Calculated properties

formula, space group, functional, remark, resistivity from phonons at 300 K (along c) [μΩ cm]
trigonal V3WAl2C2, P3m1, DFT-PBEsol, doubtful, 56.27
hexagonal HfScB4, P6/mmm, DFT-r2SCAN, doubtful: two programs disagree under PBEsol, 8.058